Computed values

tetragonal intermetallic TaNbSn$_4$ (I4/mcm, #140) by r²SCAN -> theoretical band gap with spin-orbit coupling 0.00 eV
monoclinic C$_{12}$H$_{16}$S$_2$ (Pc, #7) by r2SCAN+rVV10 shifted to the HSE06 gap -> onset of direct absorption at 1 per μm 4.81 eV, theoretical onset above band gap 0.20 eV, onset of direct absorption at 10 per μm 5.96 eV, direct absorption at 589 nm 0.00 per μm, efficiency of an ideal solar cell 0.5 μm thick by direct absorption 0.0 %
orthorhombic intermetallic Lu$_2$NiSn$_6$ (Cmmm, #65) by r²SCAN -> states at Fermi level with spin-orbit coupling 0.32 per eV per atom
hexagonal intermetallic K$_5$LiBi$_2$ (P6$_3$/mmc, #194) by r2SCAN+rVV10 shifted to the HSE06 gap -> refractive index at 589 nm (across c) 3.11, refractive index at 589 nm (along c) 4.18
monoclinic KLiRhF$_5$ (potassium lithium rhodium fluoride) (C2/c, #15) by r²SCAN -> quadrupole coupling size (Li) 0.051 MHz, highest NQR line (Li) 0.027 MHz, field gradient Vzz (Rh) 4.74 ×10²¹ V/m², field gradient's asymmetry (Rh) 0.95
hexagonal intermetallic Nb$_2$V$_3$Rh (P6$_3$/mmc, #194) by r²SCAN -> absorption of a small sphere in water (400 to 700 nm) 10 μm²/μm³, absorption of a small sphere in water (700 to 1350 nm) 3.4 μm²/μm³
rhombohedral Tm$_2$H$_4$S (R$\bar{3}$m, #166) by r²SCAN -> electron density of states mass 1.7 m_e, effective density of conduction states at 300 K 5.7e+19 per cm³, distance to the next conduction band 0.99 eV, hole mass 0.14 m_e, hole density of states mass 0.22 m_e, effective density of valence states at 300 K 2.6e+18 per cm³
trigonal YMgCu$_2$Si$_2$ (yttrium magnesium copper silicide) (P$\bar{3}$m1, #164) by r²SCAN -> wavelength (dip in reflectance) 500 nm, reflectance (dip in reflectance) 43 %